Task: estimate the DFT (PBEsol) result for orthorhombic MgGeN2 (space group Pna21).
Answer: magnetic moment 0.00 μB per atom

Q: What does r2SCAN meta-GGA give for Tb4C2N (space group C2/m, monoclinic) (remark: 4f moments left out; the magnetic order is undecided)?
A: The magnetic moment is 0.14 μB per atom.

Task: estimate the r2SCAN+U result for CaLaFeSnO6 (space group P21).
Answer: magnetic moment 0.00 μB per atom

Q: What does r2SCAN meta-GGA give for BaSrPb2O6 (space group Pmn21, orthorhombic)?
A: The magnetic moment is 0.00 μB per atom.

Task: estimate the r2SCAN meta-GGA result for Pd13Zn3 (space group Amm2, orthorhombic).
Answer: magnetic moment 0.00 μB per atom

Task: estimate the r2SCANh result for LuMoO4 (space group C2/c, monoclinic).
Answer: magnetic moment 0.00 μB per atom

Q: What does r2SCAN+rVV10 give for LaNiI (space group P-3m1)?
A: The magnetic moment is 0.00 μB per atom.

Q: What does r2SCAN meta-GGA give for Sc3MgO (space group Pm-3m, cubic)?
A: The magnetic moment is 0.00 μB per atom.

Q: What does r2SCAN meta-GGA give for Hf3TiN2 (space group Amm2, orthorhombic)?
A: The magnetic moment is 0.00 μB per atom.

Task: estimate the HSE06 hybrid DFT result for BaAl4O7 (space group C2/c, monoclinic).
Answer: magnetic moment 0.00 μB per atom

Q: What does r2SCAN meta-GGA give for Hf9Re4As (space group P63/mmc)?
A: The magnetic moment is 0.00 μB per atom.

Q: What does r2SCAN+rVV10 give for Al2TeSe4 (space group I4/m)?
A: The magnetic moment is 0.00 μB per atom.

Task: estimate the r2SCAN+rVV10 result for HgCd4Ga2Se8 (space group I-4m2, tetragonal).
Answer: magnetic moment 0.00 μB per atom

Task: estimate the r2SCAN meta-GGA result for monazite-type YPO4.
Answer: magnetic moment 0.00 μB per atom

Task: estimate the r2SCAN+U result for NaCeMo2O8 (space group I-4, tetragonal) (remark: the magnetic order is undecided).
Answer: magnetic moment 0.08 μB per atom

Task: estimate the r2SCAN+rVV10 result for Mg2RuGe (space group Fm-3m, cubic).
Answer: magnetic moment 0.00 μB per atom

Q: What does r2SCAN meta-GGA give for InHf3N2 (space group P-6m2, hexagonal)?
A: The magnetic moment is 0.00 μB per atom.

Q: What does r2SCAN+U give for delafossite CuScO2 (space group R-3m, rhombohedral)?
A: The magnetic moment is 0.00 μB per atom.

Task: estimate the HSE06+D3 result for Nd3AlS6 (space group Cmc21, orthorhombic) (remark: 4f moments left out).
Answer: magnetic moment 0.00 μB per atom

Q: What does r2SCAN+rVV10 give for MgCdPo2 (space group R3m)?
A: The magnetic moment is 0.00 μB per atom.

Q: What does r2SCAN meta-GGA give for Cu3InTe4 (space group P-4m2, tetragonal)?
A: The magnetic moment is 0.00 μB per atom.

Q: What does r2SCAN meta-GGA give for ScGaN2 (space group Pmc21, orthorhombic)?
A: The magnetic moment is 0.00 μB per atom.

Task: estimate the r2SCAN+rVV10 result for Sc2Rh5P2 (space group P4/mmm).
Answer: magnetic moment 0.00 μB per atom

Task: estimate the r2SCAN+rVV10 result for CaTe3O8 (space group P42/m, tetragonal).
Answer: magnetic moment 0.00 μB per atom

Task: estimate the r2SCAN meta-GGA result for spinel AgIn5S8.
Answer: magnetic moment 0.00 μB per atom

Task: estimate the r2SCAN meta-GGA result for Lu2BeC2 (space group I4/mmm, tetragonal).
Answer: magnetic moment 0.00 μB per atom

Task: estimate the r2SCAN+rVV10 result for BiSc5Se4 (space group Immm, orthorhombic).
Answer: magnetic moment 0.00 μB per atom

Task: estimate the r2SCAN meta-GGA result for Ni3InGa2 (space group P6/mmm, hexagonal).
Answer: magnetic moment 0.00 μB per atom

Task: estimate the r2SCAN meta-GGA result for Ta4GaSi (space group P4/mcc, tetragonal).
Answer: magnetic moment 0.00 μB per atom

Q: What does HSE06 hybrid DFT give for Ni6O7 (space group P1, triclinic) (remark: the magnetic order is undecided)?
A: The magnetic moment is 0.15 μB per atom.

Q: What does r2SCAN meta-GGA give for La4IrO7 (space group C2/m) (remark: the magnetic order is undecided)?
A: The magnetic moment is 0.01 μB per atom.

Task: estimate the r2SCAN meta-GGA result for Pd5AgAs (space group P4/mmm).
Answer: magnetic moment 0.00 μB per atom